First-principles data

Formula  System  Method  Remark  Initial-state O 1s binding-energy shift (relative to its element's mean in the defect-free film) [eV]  Initial-state O 1s binding-energy shift (relative to the same atom without the defect) [eV]
amorphous InGaZnO4 (cooled at 3 K/ps)  O atom (of a hydroxyl; neighbours Zn at 2.02 Å (which has 4 O), In at 2.17 Å (5 O), In at 2.32 Å (5 O); H at 0.990 Å; 0.99 Å from the defect) at interstitial H (charge -1; as a hydroxyl; nearest metals In at 2.5 Å, Zn at 2.6 Å, In at 2.6 Å, Ga at 2.8 Å and Zn at 2.8 Å)  r²SCAN  not checked against measurements; a learned potential made the glass; it may ionize in a larger cell; metals trap two of the electrons, and in HSE06 such forms are almost never as stable as charge +1; without the cell's charged background, about 0.2 eV higher per unit of positive charge; with the core hole its sign may differ  1.29  1.77